{"formula": "MgTi2O4", "sg": "P21", "experiment": "MgTi2O4 (spinel, Fd-3m): density = 4.05 g/cm³ (pycnometry)", "xc": "r²SCAN+U", "E_above_hull [meV per atom]": 59, "calculated density [g/cc]": 3.98}